formula	space group	case	method	remark	result
FeB-type TiSi	Pnma	-1% uniaxial strain parallel to [100]	r2SCAN	-	mean density of states in a window of roughly ±0.2 eV centred on E<sub>F</sub> 0.277 states/eV per atom
tetragonal BiCuCs<sub>2</sub>Cl<sub>6</sub>	P4/mmm	-	PBE	doubtful	mean density of states in a window of roughly ±0.2 eV centred on E<sub>F</sub> 0.202 states/eV per atom
trigonal Ge<sub>2</sub>SiC	P3m1	at a pressure of 4 GPa	GFN1-xTB (tight binding)	-	mean density of states in a window of roughly ±0.2 eV centred on E<sub>F</sub> 0.504 states/eV per atom
WSSe	P3m1	-	rev-vdW-DF2	-	mean density of states in a window of roughly ±0.2 eV centred on E<sub>F</sub> 0.374 states/eV per atom; average Fermi velocity 3.736 10⁵ m/s; shear modulus (VRH average) 29.74 GPa; E<sub>VRH</sub> 73.92 GPa; stiffness matrix element C11 167.1 GPa; stiffness matrix element C12 -0.24 GPa
tetragonal MoTiN	I-4m2	-	LAK	-	mean density of states in a window of roughly ±0.2 eV centred on E<sub>F</sub> 0.445 states/eV per atom
tetragonal Sn<sub>4</sub>Ag<sub>3</sub>	I4/mmm	-	revTPSS	-	mean density of states in a window of roughly ±0.2 eV centred on E<sub>F</sub> 0.394 states/eV per atom
tetragonal IrRuGeSi	P4mm	biaxial ε<sub>∥</sub> = -0.5%, (001) plane	optB88-vdW	-	mean density of states in a window of roughly ±0.2 eV centred on E<sub>F</sub> 0.501 states/eV per atom; average Fermi velocity 4.708 10⁵ m/s; strain energy per atom 0.597 meV atom⁻¹; mean in-plane stress (negative in compression) -1.651 GPa
hexagonal TaAsCl	P-6m2	-	LDA	-	mean density of states in a window of roughly ±0.2 eV centred on E<sub>F</sub> 0.440 states/eV per atom